Computed values

We ran HSE on a H–Al defect pair (Hᵢ–Al_La) in hexagonal La₂O₃ (charge 0, spin 1/2, about C1 symmetry, nucleus: La with 7 O at 2.33 to 2.92 Å, 3.74 Å from the atom with the most spin) (remark: this charge is never the stable one; the cell is far too small for this state; the isotropic part lacks core polarization) and found that its isotropic ¹³⁹La hyperfine coupling a is 53.7 MHz and its axial ¹³⁹La hyperfine coupling b (A∥ = a + 2b) is 5.20 MHz.